Simulation summary

crystal, symmetry, system, method, remark, result
adsorbate-free amorphous HfO2, -, "inhibitor layer of (dimethylamino)trimethylsilane (bound by SiMe3(NMe2) → SiC3H9* + C2H6N*), 1.19 nm² of surface per supercell", HSE06-D3(BJ)//r2SCAN+rVV10, r2SCAN+rVV10 missed its lab check on layers' densities and losses; one more molecule would fit; one patch of a glass that a learned potential made; sensitive to the site, "ΔE_rxn per added molecule, 0 → 0.8 nm⁻² -2.35 eV; ΔE_rxn per added molecule, 0.8 → 1.7 nm⁻² -1.37 eV"
β-Si3N4(0001) with surface densities of 6.0 nm⁻² for NH2 and 6.0 nm⁻² for NH, -, "gain peak (mostly the scissor of NH2 bonded to Si) in the infrared difference spectrum (after less before, reacting groups only, field normal to the surface, 20 cm-1 line width) of the step Mo(CO)6 → Mo(CO)5* + CO, computational cell 1.5 nm² in area", r2SCAN+rVV10, not checked against measurements; the product may have lower forms, "increase in IIR per cell, reported as one line of the same peak amplitude 30 km/mol"
diamond cubic silicon, Fd-3m, "divacancy (V2), charge +1, spin 1/2, about C2h symmetry, nucleus: Si with 4 Si at 2.34 to 2.38 Å, 3.86 Å from the atom with the most spin, mean of 4 alike", PBEsol on HSE06 geometries, the ground state is unsure; not the lowest state that a search found; the isotropic part lacks core polarization, ²⁹Si isotropic hyperfine coupling constant -16.3 MHz; anisotropic ²⁹Si hyperfine constant b (A∥ = a + 2b) -2.16 MHz
N-doped (20-21)[1-210] symmetric tilt grain boundary in hcp Ru, -, "interstitial segregant, 4.18 atoms/nm² of boundary", r²SCAN, -, nearest-neighbour N–Ru spacing (minimum) 2.07 angstrom; Bader-analysis charge state of the nitrogen solute (negative = electrons gained) -1.07 e; dilation normal to the GB plane relative to the clean GB 0.19 angstrom
wurtzite GaN, P63mc, "interstitial Mo, net spin 2 μB at charge +4 and 3 μB at charge +3, in a metastable form at charge +4", HISS, an unsure charge correction, configuration-coordinate difference ΔQ between the q = +4 and q = +3 equilibrium geometries 2.49 amu^½ Å; largest atomic displacement between the +4 and +3 charge states 0.15 angstrom
Al7BN8, Cm, "molybdenum incorporated on the boron sublattice, atomically ordered alloy", DD-RSH-CAM, less sure for a partly filled d or f shell; the carriers may be the host's own; a charge may not be stable, (−/3−) level relative to the valence band maximum 5.56 eV; (−/3−) level's depth below the conduction band minimum 0.36 eV
zinc-blende GaAs, F-43m, Co on Ga's site, HSE06, -, "d_min(Co–As), q = 0 2.40 angstrom; Co off-site displacement, q = 0 0.04 angstrom; d_min(Co–As), q = -1 2.41 angstrom; Co off-site displacement, q = -1 0.04 angstrom"
amorphous phase of InGaZnO4 (270 K/ps quench), -, "Zn atom (neighbours O at 1.88, 1.96, 2.00 and 2.00 Å; nearest metal In at 3.07 Å; 2.68 Å from the defect) at interstitial H (charge 0; as H on metal; nearest metals Zn at 1.8 Å, Ga at 2.0 Å, Zn at 2.7 Å, In at 3.1 Å and Ga at 3.1 Å)", HSE06 on r2SCAN geometries, a learned potential made the glass; the structure isn't a minimum in HSE06; the isotropic part lacks core polarization; this form is never the stable one in HSE06, isotropic ⁶⁷Zn hyperfine coupling constant -7.3 MHz; smallest-magnitude ⁶⁷Zn A-tensor principal component -7.2 MHz; intermediate-magnitude principal value of the ⁶⁷Zn hyperfine tensor -7.2 MHz; largest-magnitude ⁶⁷Zn A-tensor principal component -7.5 MHz
Cp overlayer on the mixed Al/Sc-terminated (111) face of Al3Sc, -, slab area 1.16 × 10⁻¹⁴ cm² per cell, optB88-vdW//rev-vdW-DF2, not checked against measurements; the surface itself rearranges, "adlayer formation energy per adsorbate at 3.4/nm², with gaseous CH4 and H2 as reference states 4.53 eV"
gas-phase oxidative addition Ir(hfac)(CO) + H2 → IrH2(hfac)(CO), -, hfac: hexafluoroacetylacetonate, collision theory for hard spheres 5 Å across, "not checked against measurements; no saddle was found, and the real rate may be far lower; may be far slower at low pressure", common logarithm of an upper bound on the second-order rate coefficient in cm³ molecule⁻¹ s⁻¹ at 100 °C in the infinite-pressure limit -8.8; common logarithm of an upper bound on the second-order rate coefficient in cm³ molecule⁻¹ s⁻¹ at 200 °C in the infinite-pressure limit -8.8; common logarithm of an upper bound on the second-order rate coefficient in cm³ molecule⁻¹ s⁻¹ at 300 °C in the infinite-pressure limit -8.7; common logarithm of an upper bound on the second-order rate coefficient in cm³ molecule⁻¹ s⁻¹ at 400 °C in the infinite-pressure limit -8.7
gaseous ZnCl2(PH3), -, name: dichloro(phosphine)zinc, ωB97M-V without VV10//ωB97X-D3(BJ), -, magnitude of the dipole moment 5.73 D
"AlCl3 adsorbed on fluorinated α-Al2O3(0001), with 15.3 bridging F per nm²", -, "coverage 0.73 per nm², intact", rev-vdW-DF2//r2SCAN+rVV10, "not checked against measurements; counts from the monomer, though the vapour can be largely dimers", Ead (negative values indicate attraction to the surface) -0.31 eV
amorphous indium zinc oxide with an atomic In:Zn ratio of 1:1, -, "O atom (bonded to 1 In and 3 Zn; 2.36 Å from the defect) at interstitial H (charge +1; as a hydroxyl; nearest metals Zn at 2.3 Å, Zn at 2.5 Å, In at 2.6 Å, Zn at 2.9 Å and In at 2.9 Å)", r²SCAN, "not checked against measurements; a learned potential made the glass; without the cell's charged background, about 0.2 eV higher per unit of positive charge; with the core hole its sign may differ", "O 1s binding energy shift without final-state effects, relative to the O average in the defect-free film 0.02 eV; initial-state O 1s core-level binding energy shift relative to the same atom in the defect-free structure 0.26 eV"
V in place of Se in free-standing 2H-WSe2 (monolayer), -, -, rev-vdW-DF2, not checked against measurements, formation energy when neutral (from bcc V and solid Se) 4.06 eV
adsorbed SiH2Cl2 on the Si-terminated (011) surface of MnP-type RhSi (axis convention b < a < c), -, -, rev-vdW-DF2, "some starts fell apart, so it may be short-lived", ΔZPE_ads -0.01 eV; net atoms-in-molecules (AIM) charge of the adsorbate -0.02 e; adsorption-induced work function shift Δφ for a surface area of 1.58 nm² per adsorbate -0.13 eV; top harmonic vibrational frequency of the adsorbed species 2194 cm^-1
"Mo (110), bare", -, "reaction MoCl5 → MoCl4* + Cl* at a full inhibitor layer of trimethoxy(propyl)silane (bound by Si(nPr)(OMe)3 → SiC5H13O2* + CH2O* + ½ H2; 2.0 per nm²), A = 1.54 nm², P = 10 Pa", transition-state theory on r2SCAN+rVV10, "not checked against measurements; an upper limit; the inhibitors move aside, over an unknown barrier; with estimated vibrations", log10 of the reaction probability per surface collision at 400 °C 0.0
"process e⁻ + Nb(NH2)2 → Nb(NH2)⁻ + NH2 (DEA, gas phase)", -, -, ωB97M-V//ωB97X-D3(BJ), not checked against measurements, thermodynamic threshold energy at 0 K 3.43 eV
the reaction COOH* → CO2* + H* on Sc/Si-terminated ScSi(010) (axes c < a < b), -, -, harmonic transition-state theory on r2SCAN+rVV10//rev-vdW-DF2, the same calculation in rev-vdW-DF2 missed its lab check on barriers; the program warned about an electronic state, base-10 logarithm of the forward reaction rate constant in s⁻¹ at 200 °C 4.2; base-10 logarithm of the forward reaction rate constant in s⁻¹ at 300 °C 5.6; base-10 logarithm of the forward reaction rate constant in s⁻¹ at 400 °C 6.7; base-10 logarithm of the per-site reverse rate constant in s⁻¹ at 300 °C and unit coverages -6.4
gaseous Mo(NtBu), -, name: (tert-butylimido)molybdenum, PBE0-D3(BJ)//ωB97X-D3(BJ), not checked against measurements; a ground state's spin is unsure, vertical ionization energy 5.67 eV; adiabatic ionisation energy 5.66 eV; E(neutral) − E(anion) with both at the neutral equilibrium geometry 0.49 eV; adiabatic electron affinity (EA_a) 0.86 eV
"Si-Ge bond oxidation by H2O2 + HF in water (SiGe, cluster model Si(GeH3)(OH)2-GeH3)", -, "3 extra waters included explicitly, relative to the preassociated etchant at 1 M, multistep oxidation path", r2SCAN-D4/SMD//B3LYP-D4, this method missed its lab check, "Gibbs free energy of the reactant complex relative to the separated reactants at 25 °C 5.4 kJ/mol; free energy of TS1 with respect to the isolated reactants at 25 °C (Si–O formation with 3 H transfers) 68.0 kJ/mol; G(adduct intermediate) − G(separated reactants) at 25 °C 47.5 kJ/mol; relative Gibbs energy of TS2 at 25 °C (forming Ge–O, breaking Si–Ge and O–O, transferring H, separated reactants = 0) 44.5 kJ/mol; Gibbs energy ΔG of the post-reactive complex relative to the reactants at infinite separation (25 °C) -460.1 kJ/mol"
cubic diamond (carbon), -, "hafnium on a lattice site, total magnetic moment 1 μB for q = +1 and 0 μB for q = 0", HSE06 + one-dimensional multiphonon theory, "from an extrapolated curve; such values missed their lab check badly, and real capture can be far faster", "direct MPE hole capture cross section at room temperature (initial charge 0) 6.1e-15 cm²; direct MPE hole capture cross section at 150 K (initial charge 0) 4.4e-15 cm²; direct MPE hole capture cross section at 450 K (initial charge 0) 7.3e-15 cm²; hole capture coefficient Cp at room temperature by direct multiphonon capture, initial charge state 0 9.1e-08 cm³/s; apparent activation energy Eσ for hole capture at charge 0, from the cross-section near 300 K 0.01 eV"
the gas-phase dissociative ionization e⁻ + Hacnac → CH3NHC(CH2)CHC(O)CH3 + H⁺ + 2 e⁻, -, parent molecule: 4-methylamino-3-penten-2-one, B2GP-PLYP-D3(BJ)//ωB97X-D3(BJ), this method's mean absolute error is over its lab check's limit, thermodynamic threshold energy at 0 K 17.43 eV
oxygen vacancy near the a-HfO2/a-SiO2 interface, -, "5.5 Å into the amorphous HfO2 from interface 1, total charge 0, reaction: the O vacancy + H2 → 2 H on its cations", HSE06, one path at one site in one model; not checked against measurements, activation energy of the forward reaction 0.10 eV; backward barrier 2.29 eV; EFS − EIS -2.19 eV
reaction Ta(N(CH3)2)2N* + H* → Ta(N(CH3)2)N* + HN(CH3)2* on N-terminated ε-TaN(10-11), -, -, RPBE//rev-vdW-DF2, this method puts whole depositions too far uphill, "surface reaction energy ΔE, each adsorbate in its own cell 0.91 eV"